Simulation summary

r2SCAN+rVV10 gives a random solid solution of Bi$_{0.208}$Sb$_{1.792}$S$_{3}$ (space group Pnma) a heat of formation of -0.3 eV/atom.
HSE06 hybrid DFT predicts that N incorporated on the O sublattice next to a vacant O site in cubic Y$_{2}$O$_{3}$ (remark: N_O–v_O(+6) has rearranged away from the named sites; N_O–v_O(+6) may not be converged; shallow levels aren't counted) has a highest stable charge state of 6 e.
r2SCAN+rVV10 predicts that a (110)-oriented AgSbO(SeO$_{3}$)$_{2}$ surface (space group Cmcm) (O termination above a half-occupied layer of Ag, Se and 3 O, from the bulk band edges) has an ionization energy of 6.2 eV.
HSE06 hybrid DFT predicts that a (110)-oriented HgCd$_{2}$Te$_{2}$Se surface (space group Cmc2$_{1}$) (HgCdTeSe termination above Cd, from the bulk band edges) has an electron affinity (EA) of 4.7 eV.
r2SCAN with HSE06 band edges predicts that interstitial H in KLiYF5 (space group P21/c) (in the growth that favours it most) has an E$_{form}$ (E$_{F}$ at midgap) of 1.28 eV.
r2SCAN meta-GGA gives Al incorporated on the Zn sublattice next to a vacant O site in ZnO (zinc oxide) a (+3/+1) thermodynamic transition level above the valence band edge of 0.65 eV.
r2SCAN+rVV10 with HSE06 band edges gives an Ag-on-Cd antisite defect in Ag$_{2}$CdSiTe$_{4}$ (space group I$\bar{4}$2m) (under the most favorable growth conditions for the defect) an E$_{form}$ (E$_{F}$ at midgap) of -0.04 eV.
PBE0 gives Ca on Ga's site next to interstitial H in β-Ga2O3 (space group C2/m) a pairing energy ((Ca$_\text{Ga}$-H$_\text{i}$)$^{+1}$ formed from Ca$_\text{Ga}^{0}$ + H$_\text{i}^{+1}$, isolated defects minus complex) of 0.53 eV and a pairing energy ((Ca$_\text{Ga}$-H$_\text{i}$)$^{0}$ formed from Ca$_\text{Ga}^{-1}$ + H$_\text{i}^{+1}$, isolated defects minus complex) of 0.81 eV.
DD-RSH-CAM gives Mo on Si's site in Si2ON2 (space group Cmc21) a (+2/+1) thermodynamic transition level above the valence band edge of 1.57 eV, a (+2/+1) thermodynamic transition level below the conduction band edge of 6.56 eV, a (+1/0) thermodynamic transition level above the valence band edge of 2.99 eV, a (+1/0) thermodynamic transition level below the conduction band edge of 5.14 eV, a (0/-1) thermodynamic transition level above the valence band edge of 5.90 eV and a (0/-1) thermodynamic transition level below the conduction band edge of 2.23 eV.
r2SCAN meta-GGA gives the Y–vacancy pair moving on the Ga sublattice in GaAs (gallium arsenide) (3- charge state) (remark: this method missed its lab check) a migration barrier in all three dimensions of 2.34 eV.
RPA+ on r2SCAN's orbitals gives Sn diffusing interstitially in GaN (gallium nitride) (2+ charge state) (remark: this method missed its lab check) an energy barrier for diffusion within the (0 0 1) plane of 1.23 eV.
r2SCAN+rVV10 predicts that a random solid solution of HgTe$_{0.114}$S$_{0.886}$ (space group F$\bar{4}$3m) has a V/N of 26 Å³/atom.
r2SCAN meta-GGA gives a random solid solution of Mn$_{5}$Si$_{0.75}$Ge$_{2.25}$ (space group P6$_{3}$/mcm) a mean absolute spin magnetic moment within Mn atomic spheres of 3.08 μB, a mean absolute spin magnetic moment within Ge atomic spheres of 0.17 μB and a mean absolute spin magnetic moment within Si atomic spheres of 0.19 μB.
DD-RSH-CAM gives P on N's site in Ca3N2 (space group R-3c) a (+1/0) thermodynamic transition level above the valence band edge of 0.55 eV and a (+1/0) thermodynamic transition level below the conduction band edge of 1.47 eV.
PBE0 predicts that Al incorporated on the Zr sublattice next to Sc incorporated on the Hf sublattice in HfZrO$_{4}$ (hafnium zirconium oxide) (space group Pc) (ordered alloy) (remark: Al_Zr–Sc_Hf(+2) can rearrange into a lower defect; the host may rearrange around Al_Zr–Sc_Hf(+2); the host may rearrange around Al_Zr–Sc_Hf(0); Al_Zr–Sc_Hf can rearrange into a lower defect) has a (+2/0) thermodynamic transition level above the valence band edge of 0.82 eV.
HSE06 hybrid DFT gives a (101)-oriented ScAsS surface (space group Pnma) (Sc termination above S, from the bulk band edges) an electron affinity (EA) of 3.9 eV.
r2SCAN with HSE06 band edges predicts that P incorporated on the N sublattice in Si$_{2}$(CN$_{2}$)N$_{2}$ (space group Aea2) (8b site (0.03, 0.09, 0.06)) (remark: further charges may be stable) has a (+2/+1) thermodynamic transition level above the valence band edge of 0.86 eV, a (+2/+1) thermodynamic transition level below the conduction band edge of 4.92 eV, a (+1/0) thermodynamic transition level above the valence band edge of 1.18 eV and a (+1/0) thermodynamic transition level below the conduction band edge of 4.59 eV.
r2SCAN+rVV10 predicts that a self-trapped electron in LiCaYBr6 (space group P-31c) has an E$_{trap}$ of 0.31 eV, a level position below the CBM of 0.83 eV and an energy cost of the lattice distortion of 0.52 eV.
r2SCAN meta-GGA gives Na diffusing interstitially in bulk 2H-WS$_{2}$ (space group P6$_{3}$/mmc) (1+ charge state) (remark: r2SCAN's barrier changed by -0.16 eV from the smaller supercell to the larger, so it may not be converged in the cell's size) a migration energy barrier E$_{m}$ parallel to the (0 0 1) plane of 1.27 eV.
r2SCAN with HSE06 band edges predicts that a N-on-S antisite defect in La$_{3}$ONS$_{2}$ (space group C2/m) (4i site at (0.21, 0, 0.16)) (remark: further charges may be stable) has a 300 K emission peak width (FWHM) for capture of a CBM electron by the 0 charge state of 0.47 eV.
r2SCAN meta-GGA gives a (111)-oriented alpha-Ca(BH$_{4}$)$_{2}$ surface (space group Fddd) (a half-occupied layer of H termination above H) a displacement of surface hydrogen atoms away from the middle of the slab of -0.50 Å.
r2SCAN meta-GGA gives a random solid solution of Ru$_{0.5}$Co$_{0.5}$ (space group P6$_{3}$/mmc) a V/N of 12 Å³/atom.
r2SCAN meta-GGA gives a (101)-oriented intermetallic CaAg$_{4}$ surface (space group I4/m) (a half-occupied layer of Ca termination above Ag) a mean of the two principal surface stresses (tension positive) of 1.2 N/m.
r2SCAN meta-GGA predicts that a (101)-oriented tetragonal BaWO$_{4}$ surface (Ba termination above O) has a mean of the two principal surface stresses (tension positive) of 0.1 N/m.
DD-RSH-CAM predicts that Al on Zn's site in Rb2ZnH4 (space group Pnma) has a (+1/0) thermodynamic transition level above the valence band edge of 5.18 eV, a (+1/0) thermodynamic transition level below the conduction band edge of 1.69 eV, a (0/-1) thermodynamic transition level above the valence band edge of 5.42 eV and a (0/-1) thermodynamic transition level below the conduction band edge of 1.46 eV.
HSE06 hybrid DFT gives Mg vacancy in MgMoN2 (space group P63/mmc) a (0/-1) thermodynamic transition level above the valence band edge of 0.03 eV, a (0/-1) thermodynamic transition level below the conduction band edge of 1.22 eV, a (-1/-2) thermodynamic transition level above the valence band edge of 0.10 eV and a (-1/-2) thermodynamic transition level below the conduction band edge of 1.14 eV.
r2SCAN meta-GGA gives a neutral vacant U site in hexagonal UPt$_{3}$ (U-rich) a defect formation energy without geometry optimisation of 5.04 eV and a total magnetic moment change ΔM of -4 μB.
DD-RSH-CAM predicts that a vacant Cd site in BeCdGe$_{2}$P$_{4}$ (space group I$\bar{4}$) (remark: further charges may be stable) has a (+2/+1) thermodynamic transition level above the valence band edge of 0.27 eV, a (+2/+1) thermodynamic transition level below the conduction band edge of 1.48 eV, a (+1/0) thermodynamic transition level above the valence band edge of 0.56 eV, a (+1/0) thermodynamic transition level below the conduction band edge of 1.19 eV, a (0/-2) thermodynamic transition level above the valence band edge of 0.68 eV and a (0/-2) thermodynamic transition level below the conduction band edge of 1.07 eV.
r2SCAN meta-GGA gives a (103)-oriented Sc$_{2}$SeS$_{2}$ surface (space group Immm) (S termination above Sc$_{2}$Se) an E$_{surf}$ of 0.6 J/m^2.
r2SCAN meta-GGA gives a (10$\bar{1}$1)-oriented AlB2-type GdB$_{2}$ surface (B termination above Gd) a m$_{loc}$ of the uppermost Gd sites of 7.06 μB.
r2SCAN meta-GGA predicts that the (100) facet of Rh$_{3}$Te$_{4}$ (rhodium telluride) (space group C2/m) (a half-occupied layer of Rh termination above Te) has a displacement of surface rhodium atoms away from the middle of the slab of -0.26 Å.
r2SCAN meta-GGA gives the (010) facet of CsHSO4 (caesium hydrogen sulphate) (space group P21/c) (outermost layer a half layer of O, subsurface O, from the bulk band edges) an ionization energy of 7.4 eV.